Rb3MoO4(OH) [Cc]; r²SCAN; computed VBM–CBM gap 3.58 eV
ThNCl [R-3m, no. 166]; r²SCAN+rVV10; net magnetic moment μ 0.00 μB per atom
barium magnesium germanide Ba2MgGe2 [P4/mbm, no. 127]; r²SCAN; theoretical density 4.73 g/cm3; decomposition energy (negative if stable) 196 meV per atom; cohesive energy per atom 3.19 eV atom⁻¹; DOS at E_F 0.65 per eV per atom
RbScO2 [R-3m]; HSE; computed direct band gap 5.32 eV
cesium zinc aluminum sulfide CsZn2AlS4 [Ima2, no. 46], no spin; r²SCAN+rVV10; E_f -1.18 eV atom⁻¹
YBiO4 [C2/c]; r²SCAN+rVV10; V/N 13.1 Å3/atom
SiC: 4H-SiC with 2 C added, structure a27456; PBEsol; relative energy (starting structure = 0) -4.52 eV
thorium telluride ThTe2 [P-3m1, no. 164]; GGA-PBEsol; computed direct band gap 1.55 eV
CdGeI3 [P-31m, no. 162]; r²SCAN+D4; computed direct band gap 0.72 eV
FeAl6 intermetallic [Cmcm, no. 63]; r²SCAN; computed VBM–CBM gap 0.00 eV
BaAuSn intermetallic [Pnma, no. 62]; GGA-PBE; theoretical density 8.50 g/cm3; decomposition energy (negative if stable) 16 meV per atom; cohesive energy per atom 3.40 eV atom⁻¹; DOS at E_F 0.81 per eV per atom
YPd2Ge2 [I4/mmm], (103) surface; RPBE (remark: on (103), nearest to Ge); RPBE activation energy for H2 dissociation from the gas phase 0.68 eV; DFT-RPBE H2 dissociation barrier relative to the adsorbed molecule 0.76 eV; DFT-RPBE transition state energy for dissociative chemisorption of H2 0.68 eV; final-state energy E_FS for H2 dissociation (adjacent fragments, RPBE) 0.22 eV